GGA-PBEsol predicts that La2FeAlO6 in C2/m (+3% biaxial strain in the (001) plane) (remark: doubtful) has a conduction-band effective mass of 2.27 m0.
MGGAC gives C16H8Se3 in P2_12_12_1 a calculated direct gap Eg,dir of 3.126 eV.
r2SCAN+rVV10 gives Fe2 Ga2 S5 in P-3m1 (remark: not the ground state) an atomic volume of 19 A^3/atom.
vdW-DF-cx predicts that Ba1 Cr1 O6 P1 in P312 (on the lattice of BaMoPO6) has a highest spin moment of any atom of 1.057 Bohr magnetons.
HSE predicts that As1 B1 Cd1 O5 in P3_121 has an atomic volume of 11 A^3/atom.
DFT-LDA gives Ag1 Al1 Cu1 Pt1 in Pmmm (+1.5% shear strain between [010] and [100]) a density of states within about 0.2 eV of the Fermi energy of 0.367 states/eV per atom, a mean Fermi speed of 7.080 10⁵ m/s, an E_strained − E_unstrained of 1.093 meV per atom and a τ_shear of 1.629 GPa.
HSE gives Ba2 O8 Sr1 Ta2 in R-3m a calculated direct gap Eg,dir of 5.939 eV.
r²SCAN gives Al1 In1 Pt1 in P4/nmm a ΔHf of -0.8 eV per atom.
GGA-PBEsol gives Ga1 In2 P3 in C2/m a mass density of 5.478 g/cm^3, an average nearest-neighbor distance of 2.447 Å, a lattice parameter a of 5.585 Å, a b-axis length of 5.313 Å, a c-axis lattice parameter of 16.05 Å and a cell angle beta (conventional cell) of 93.11 degrees.
sX-LDA gives CaIn2Sb in P4/mmm (on the lattice of CaIn2Bi) a calculated bandgap of 0.0 eV.
optB88-vdW predicts that Au2 Pd1 Sn4 in R-3m has a density of states within about 0.2 eV of the Fermi energy of 0.431 states/eV per atom.
MACE-MPA-0 (machine-learned potential) predicts that As2 Ba2 Ca2 O1 in I4/mmm has a bulk modulus B0 of 39 GPa.
TASK gives post-aragonite CaCO3 in Pmmn (remark: doubtful) a direction-averaged hole mass mh (harmonic mean) of 1.494 m0.
DFT-LDA gives As1 K3 P2 in C2/c an atomic volume of 30 A^3/atom.
SevenNet-l3i5+D3(BJ) (machine-learned potential) gives Cs1 Sc1 Se2 in C2/c a ΔHf of -1.5 eV per atom.
GGA-PBEsol gives Al1 In5 N3 Sb3 in Amm2 an atomic volume of 20 A^3/atom.